Formula, Symmetry, System, Method, Result
In2GeSe, I-42d, "start: HSE06, carriers: electrons", "G0W0 from HSE06, with spin-orbit coupling where it matters, at 300 K", G0W0 electron density-of-states effective mass 0.04 m0
CuLa3SiS7, P6_3, "start: r²SCAN, carriers: both", "G0W0 from r²SCAN, with spin-orbit coupling where it matters, at 300 K", "G0W0 electron density-of-states effective mass 0.89 m0; m*_DOS (holes, G0W0) 3.47 m0"